* K4FeOsRu2O12 (space group R3m, #160): GAM (remark: doubtful: it includes the strain energy of another functional's geometry) excess enthalpy over a mechanical mixture of R-3m K2FeRuO6 and R-3m K2OsRuO6 -73.52 meV per atom